a-InGaZnO4, O atom (bonded to 1 In, 1 Ga and 2 Zn at 1.85 to 2.44 Å), quenched structure 3, no defects by r2SCAN with semicore states (remark: such values missed their lab check; a learned potential made the glass) -> quadrupole coupling C_Q of ¹⁷O 3.49 MHz
amorphous 3:1:2 indium-gallium-zinc oxide, O atom (bonded to 3 In and 1 Zn; 3.56 Å from the defect) at interstitial H (charge -1; as H on metal; nearest metals In at 1.8 Å, Zn at 1.8 Å, In at 2.8 Å, Zn at 2.8 Å and Zn at 3.0 Å) by LAK on r2SCAN geometries (remark: such values missed their lab check; a learned potential made the glass; usually not the lowest form at this charge; includes a lasting rearrangement of the glass) -> quadrupole coupling C_Q of ¹⁷O 1.99 MHz